DFT results

Compound, Symmetry, Case, Theory, Remark, "Maximum stable charge state, q_max [e]"
cubic AlSb, F-43m, Ti_i center, r2SCAN+rVV10 with HSE06 band edges, a lower state may be missing; a charge may not be stable, 2